First-principles data

C2CdN4Zn (No. 24), temperature: 300 by PET-OMAD, anharmonic (SCPH), on a structure that the potential relaxed and DFT didn't → anharmonicity measure σ^A at 300 K without zero-point motion (SCPH, machine-learned potential) 0.30